[HISS] β-gallium oxide (space group C2/m), pair made of a vacant Ga site and a substitutional S impurity at the O site, Ga site: 4-fold O coordination, mean distance 1.84 Å, O site: 3-fold Ga coordination, mean distance 1.87 Å, net moment 0 μB (q = +1) and 1 μB (q = 0) (remark: one charge is never the lowest (negative U); the same atoms are lower as another defect; a lower electronic state was found; it has rearranged away from the named sites; the host also self-traps holes; such values missed their lab check): luminescence band width at 0 K for capture of a hole by the defect with charge 0 = 0.57 eV
[HSE06 hybrid DFT] α-quartz SiO2 (space group P3221), C on Si's site next to a vacancy of O, net spin 1 μB at charge -1 and 0 μB at charge -2 (remark: it has rearranged away from the named sites; such values missed their lab check): luminescence band width at 0 K for capture of a hole by the defect with charge -2 = 0.63 eV